Calculated properties

gaseous Au(PH3), name: (phosphine)gold
functional: binary-encounter-Bethe (BEB) theory on Hartree-Fock orbitals with an ωB97M-V threshold
remark: not checked against measurements; Hartree-Fock's electronic state may differ from DFT's
total electron impact ionisation cross-section at 8 eV: 0.441 Å²
total electron impact ionisation cross-section at 10 eV: 0.980 Å²
total electron impact ionisation cross-section at 12 eV: 1.54 Å²
total electron impact ionisation cross-section at 15 eV: 2.83 Å²
total electron impact ionisation cross-section at 20 eV: 5.23 Å²
total electron impact ionisation cross-section at 30 eV: 8.33 Å²